Computed values

The (001) surface of Ta5Ni (C2/m) was studied in DFT-r2SCAN (remark: on the Ta side of (001), next to Ta), where its barrier to splitting adsorbed CH4 in r2SCAN equals 0.59 eV, its barrier to splitting gaseous CH4 in r2SCAN equals 0.436 eV, its energy of CH4's fragments side by side in r2SCAN equals -1.16 eV and its transition-state energy for splitting CH4 in r2SCAN equals 0.44 eV.
Within DFT-r2SCAN, the (010) surface of monoclinic Ga2S3 (Cc) (remark: on (010), C next to Ga, H to Ga and S) is found to have a barrier to splitting adsorbed CH4 in r2SCAN of 1.64 eV, a barrier to splitting gaseous CH4 in r2SCAN of 1.499 eV and a transition-state energy for splitting CH4 in r2SCAN of 1.50 eV.
Within DFT-r2SCAN, tetragonal O5SiSr3 (112) (I4/mcm, no. 140) (remark: on (112), C next to Sr, H to O and Sr) is found to have a barrier to splitting adsorbed CH4 in r2SCAN of 0.37 eV, a barrier to splitting gaseous CH4 in r2SCAN of 0.16 eV and a transition-state energy for splitting CH4 in r2SCAN of 0.16 eV.
Within DFT-r2SCAN, tetragonal Nb4O5 (201) (P42/nmc, no. 137) (remark: on (201), next to Nb) is found to have a barrier to splitting adsorbed CH4 in r2SCAN of 0.33 eV, a barrier to splitting gaseous CH4 in r2SCAN of 0.189 eV, an energy of CH4's fragments side by side in r2SCAN of -0.62 eV and a transition-state energy for splitting CH4 in r2SCAN of 0.19 eV.
trigonal Ba8Nb7O24 (0001) (P3m1, no. 156) was studied in DFT-r2SCAN (remark: on the Ba side of (0001), C next to Ba and Nb, H to O), where its barrier to splitting adsorbed CH4 in r2SCAN equals 2.74 eV, its barrier to splitting gaseous CH4 in r2SCAN equals 2.59 eV and its transition-state energy for splitting CH4 in r2SCAN equals 2.59 eV.
orthorhombic Mo5PtTa6 (001) (Immm, no. 71) was studied in DFT-r2SCAN (remark: on the Ta2MoPt side of (001), next to Mo and Ta), where its barrier to splitting adsorbed CH4 in r2SCAN equals 0.60 eV, its barrier to splitting gaseous CH4 in r2SCAN equals 0.545 eV, its energy of CH4's fragments side by side in r2SCAN equals -0.83 eV and its transition-state energy for splitting CH4 in r2SCAN equals 0.55 eV.
The (102) surface of FeB-type YCu (Pnma) was studied in DFT-r2SCAN (remark: on (102), next to Y), where its barrier to splitting adsorbed CH4 in r2SCAN equals 0.74 eV, its barrier to splitting gaseous CH4 in r2SCAN equals 0.539 eV, its energy of CH4's fragments side by side in r2SCAN equals -1.20 eV and its transition-state energy for splitting CH4 in r2SCAN equals 0.54 eV.
Within DFT-r2SCAN, the (100) surface of Na2MnO2 (C2/c) (remark: on (100), next to Mn) is found to have a barrier to splitting adsorbed CH4 in r2SCAN of 1.63 eV, a barrier to splitting gaseous CH4 in r2SCAN of 1.543 eV and a transition-state energy for splitting CH4 in r2SCAN of 1.54 eV.